First-principles data

r²SCAN+U run on hexagonal AlBe₃CuO₅ (112̄0) (space group P6₃mc) finished: specific surface energy = 1.47 J/m²
r2SCAN run on orthorhombic RaSe₃Si (space group Pnma) finished: compression modulus = 32 GPa
r2SCAN run on orthorhombic CdN₂Sn (120) (space group Pna2₁) (remark: may be polar) finished: specific surface energy = 1.31 J/m²
r²SCAN+U run on triclinic As₆Mn₁₇O₃₂ (space group P1̄) finished: formation energy per atom = -1.88 eV atom⁻¹
r2SCAN run on Sc3HfCN4 (space group Cmmm), interstitial He finished: binding energy of an extra helium atom to the host lattice = -0.03 eV, relaxation volume Ω_rel of an interstitial helium atom = 0.3 Å^3, M_tot(host cell + one He atom) − M_tot(host cell) = 0.00 μ_B
r2SCAN run on triclinic AlO₃Ti (space group P1̄) finished: compression modulus = 237 GPa
r²SCAN+rVV10 run on Mg14SnTe16 (space group Imm2) finished: total magnetic moment per atom = 0.00 μB/atom
r2SCAN run on orthorhombic AuCu₂Zn₃ (010) (space group Immm) finished: WF = 4.58 eV